Calculated properties

IBr₃ (space group P1̄), at 4 GPa by DFT (LDA) => hole effective mass (harmonic mean over directions) 1.657 m_0
HfMo₂S₈ (space group P3̄m1) by SCAN (remark: doubtful) => hole effective mass (harmonic mean over directions) 0.821 m_0
La₃YAl₂O₉ (space group P3m1) by DFT-PBEsol => hole effective mass (harmonic mean over directions) 4.221 m_0
C5Cl8F4N2O (space group C2/c) by rVV10 => hole effective mass (harmonic mean over directions) 4.094 m_0
Sr₄Zr₃SnO₁₂ (space group P4/mmm), at 2 GPa by DFT-PBEsol => hole effective mass (harmonic mean over directions) 1.316 m_0
SrZrTeO₆ (space group P312) by TPSS => hole effective mass (harmonic mean over directions) 5.580 m_0, median optical transition energy 8.778 eV
ordered In₀.₇₅Al₀.₂₅P₀.₇₅As₀.₂₅ (space group Cm), under biaxial strain of +2.4% in the (010) plane, other dimensions fixed by DFT-PBEsol => hole effective mass (harmonic mean over directions) 0.121 m_0, strain energy Es 13.71 meV/atom, average in-plane stress (σxx + σyy)/2 (tensile > 0) 3.529 GPa
PbZnTe₂ (space group R3m), under biaxial strain of -2% in the (0001) plane by rSCAN => hole effective mass (harmonic mean over directions) 0.414 m_0
YSbO₄ (space group I4₁/amd) by DFT (r2SCAN) => hole effective mass (harmonic mean over directions) 1.800 m_0, Voigt–Reuss–Hill shear modulus 49.11 GPa, Young's modulus E in the Hill approximation 131.3 GPa, elastic tensor component C11 226.2 GPa, elastic tensor component C12 57.82 GPa
ordered In₀.₇₅Ga₀.₂₅Se₀.₇₅S₀.₂₅ (space group R3m) by DFT (LDA) => hole effective mass (harmonic mean over directions) 0.132 m_0
C26H16O2 (space group P21/c), at 0.5 GPa by r2SCAN+D3(BJ) => hole effective mass (harmonic mean over directions) 1.704 m_0
C₁₄H₈Fe₂N₆O₄S₄ (space group P1̄), at 2 GPa by HSE06+D3 => hole effective mass (harmonic mean over directions) 2.309 m_0, maximum atom-resolved spin moment 3.220 Bohr magnetons
AuInGeSe₂S₂ (space group C2), ε_[100] = +0.8%, uniaxial by hybrid DFT (HSE06) (remark: doubtful) => hole effective mass (harmonic mean over directions) 1.286 m_0
SnSe (space group P21/m) by vdW-DF-C09 => hole effective mass (harmonic mean over directions) 0.186 m_0; vs observed: SnSe (orthorhombic, distorted NaCl, Pnma): hole mass = 0.15 m_e
C26H8Br2F14N2O4 (space group P-1) by HSE06+D3(BJ) (remark: doubtful) => hole effective mass (harmonic mean over directions) 5.375 m_0
C10H12O8 (space group P-1), at 3 GPa by r2SCAN+D3(BJ) => hole effective mass (harmonic mean over directions) 3.693 m_0
ordered Ba₁.₅Sr₀.₅GeO₃ (space group P3̄m1), under biaxial strain of +1% in the (101̄0) plane by DFT (r2SCAN) => hole effective mass (harmonic mean over directions) 1.028 m_0, strain energy Es 1.175 meV/atom, average in-plane stress (σxx + σyy)/2 (tensile > 0) 1.027 GPa
Al₂TeS₄ (space group C2/m) by DFT (LDA) => hole effective mass (harmonic mean over directions) 0.992 m_0
Sr₂CaNP (space group Imma), same cell size and shape as Sr₂CaNAs by BLYP+D3 => hole effective mass (harmonic mean over directions) 0.336 m_0
Cd2ZnHgTe4 (space group Pmm2) by DFT (r2SCAN) => hole effective mass (harmonic mean over directions) 0.166 m_0
Ga₄SiC₄ (space group P6₃mc), under biaxial strain of -0.75% in the (0001) plane by GLLB-SC => hole effective mass (harmonic mean over directions) 0.580 m_0
β-Al₂TiO₅, uniaxial [001] strain of +2%, laterally clamped by DFT-PBEsol => hole effective mass (harmonic mean over directions) 1.067 m_0, strain energy Es 3.373 meV/atom, uniaxial stress (tension positive) 5.571 GPa
PbCd₃S₄ (space group Pm) by DFT (r2SCAN) => hole effective mass (harmonic mean over directions) 0.885 m_0
NaAlSe2 (space group I-42d) by r2SCAN+D3(BJ) => hole effective mass (harmonic mean over directions) 0.651 m_0